pristine Ru(0001) compared to a-TiO$_2$ with a surface OH density of 4.1 per nm², initial uptake of tricarbonyl(trimethylenemethane)ruthenium after the inhibitor 3-hexyne (100 Pa; a layer with a one-molecule gap in each cell wherever it stays), at 10 Pa precursor by transition-state theory on rev-vdW-DF2//r2SCAN+rVV10 (no better than guessing on published processes) (remark: this method missed its lab check on sticking probabilities; first steps on ideal surfaces, not a film's selectivity; one patch of a glass that a learned potential made; this approach missed its lab check on selectivity; uptake on Ru(0001) is rough; uptake on TiO2 is rough) → log10 of the Ru(0001)/TiO$_2$ uptake rate ratio at 150 °C -5.8, log10 of the Ru(0001)/TiO$_2$ uptake rate ratio at 250 °C -4.2